formula; symmetry; method; result
In5CoY; #123; r²SCAN; "bare conduction-electron plasma energy Ep 4.36 eV; minimum principal-axis bare plasma energy ħω_p,min 3.47 eV; lowest plasmon energy 12.54 eV; solar absorptance at zero transmittance 39 %; luminous transmittance of a 10 nm thick film 12 %; energy width ΔE of the hyperbolic window 0.00 eV"
CuRh2Ca2Si3; #38; r²SCAN; "bare conduction-electron plasma energy Ep 3.13 eV; lowest plasmon energy 16.21 eV; −ε′/ε″ (633 nm) 0.14; solar absorptance at zero transmittance 46 %; luminous transmittance of a 10 nm thick film 31 %; energy width ΔE of the hyperbolic window 0.00 eV"
InAg3Ba2Sb4; #115; r2SCAN+rVV10; "bare conduction-electron plasma energy Ep 4.48 eV; minimum principal-axis bare plasma energy ħω_p,min 0.43 eV; lowest plasmon energy 11.02 eV; solar absorptance at zero transmittance 49 %; luminous transmittance of a 10 nm thick film 29 %; energy width ΔE of the hyperbolic window 0.72 eV"
La2ScPd4Al3; P-4m2; r²SCAN; "bare conduction-electron plasma energy Ep 3.59 eV; minimum principal-axis bare plasma energy ħω_p,min 2.03 eV; lowest plasmon energy 11.91 eV; −ε′/ε″ (633 nm) 0.48; solar absorptance at zero transmittance 39 %; luminous transmittance of a 10 nm thick film 35 %"